monoclinic ZrO2 (P21/c), F on O's site next to Sr on Zr's site, charge -1, on the O site with 3 Zr at 2.05 to 2.16 Å / r2SCAN / Bader charge of O (one atom 4.6 Å from the defect's centre): -1.35 e
silanol-terminated α-quartz SiO2(0001) slab (geminal SiOH: 9.7 nm⁻²), surface O atom (bonded to H and Si, and to In of the adsorbate; donating an H bond to O; 0.2 Å below the adsorbate-free surface's top heavy atom) beside intact adsorbed InCl3, adsorbate coverage of 0.70 per nm² / r2SCAN on r2SCAN+rVV10 geometries / Bader charge of O (ground state): -1.49 e / Bader charge of O (with the core hole, counting its charge): -0.89 e
hydroxylated wurtzite ZnO(0001), with 5.6 bridging OH per nm², surface O atom (bonded to 2 H and Zn; donating 2 H bonds to O; 0.6 Å above the adsorbate-free surface's top heavy atom) beside reacted iPrOH (split into C3H7O (on Zn) and H (on O)), coverage 0.92 per nm² / r2SCAN on r2SCAN+rVV10 geometries (remark: the slab has an unscreened polarization field; other products may be lower) / Bader charge of O (ground state): -1.35 e / Bader charge of O (with the core hole, counting its charge): -0.84 e
monoclinic hafnium oxide, strontium-nitrogen pair (SrHf–NO), charge state +3, at the O site coordinated by 3 Hf at 2.04–2.14 Å / r2SCAN / Bader charge of O (one atom 4.6 Å from the defect's centre): -1.33 e / Bader charge of O (one atom 5.5 Å from the defect's centre): -1.32 e
beta-gallium oxide (C2/m), sulfur-beryllium pair (SO–BeGa), charge +3, on the O site with 4 Ga at 1.87 to 2.07 Å and the Ga site with 6 O at 1.94 to 2.07 Å, atom: O with 1 S at 1.59 Å and 1 Ga at 1.92 Å, 1.6 Å from the defect / r2SCAN / Bader charge of O (ground state): -1.28 e / change in the Bader charge of O (from the perfect crystal): 0.02 e